First-principles data

BiK2LaTe4 (R-3m) by HSE06+D3 -> net magnetization 0.00 μB/atom
Ir2RuSi (I4/mcm) by r2SCAN -> net magnetization 0.00 μB/atom
Cl8Cs2Mn3 (C2/m) by r²SCAN+U+rVV10 -> net magnetization 0.00 μB/atom
AsCsF6 (R-3m) by r2SCAN -> net magnetization 0.00 μB/atom
GeIn2Na2S6 (Fdd2) by r²SCAN+rVV10 -> net magnetization 0.00 μB/atom
C7FTl (P3) by r²SCAN+rVV10 -> net magnetization 0.00 μB/atom
Cr2GeS4 (Ima2) by r2SCAN -> net magnetization 0.86 μB/atom
Cs5H23 (P3) by r2SCAN -> net magnetization 0.00 μB/atom